## amorphous SiO2 with 4.1 OH/nm², reaction O-H* + RuCpEt(CO)2 → O-RuEt(CO)2* + CpH (RuCpEt(CO)2 = dicarbonyl(cyclopentadienyl)(ethyl)ruthenium) at a full inhibitor layer of (dimethylamino)trimethylsilane (bound by SiMe3(NMe2) + H* → SiC3H9* + C2H7N; 2.8 per nm²), 1.45 nm² surface unit cell, gas-phase pressure of 10 Pa
transition-state theory on optB88-vdW//r2SCAN+rVV10 results
remark: not checked against measurements; a higher saddle may lie on the way; an unconfirmed saddle; one patch of a glass that a learned potential made; the separated products may be too high; the slab has a lower form; with estimated vibrations
log10 of the net rate per site in s⁻¹, ignoring competing reactions (150 °C): -30.1
log10 of the net rate per site in s⁻¹, ignoring competing reactions (250 °C): -24.7
log10 of the net rate per site in s⁻¹, ignoring competing reactions (350 °C): -21.1

## a-Si3N4 slab terminated by NH2 (4.3 nm⁻²) and NH (4.3 nm⁻²), reaction N-H* + SiMe3(NMe2) → N-SiMe3* + HNMe2 (SiMe3(NMe2) = (dimethylamino)trimethylsilane), 1.16 nm² surface unit cell, gas-phase pressure of 10 Pa
transition-state theory on optB88-vdW//r2SCAN+rVV10 results
remark: r2SCAN+rVV10 missed its lab check on sticking probabilities; its edge-sharing tetrahedra may be unusually reactive; one patch of a glass that a learned potential made; the slab has a lower form
log10 of the net rate per site in s⁻¹, ignoring competing reactions (150 °C): -9.0
log10 of the net rate per site in s⁻¹, ignoring competing reactions (250 °C): -7.8
log10 of the net rate per site in s⁻¹, ignoring competing reactions (350 °C): -6.9
log10 of the net rate per site in s⁻¹, ignoring competing reactions (450 °C): -6.2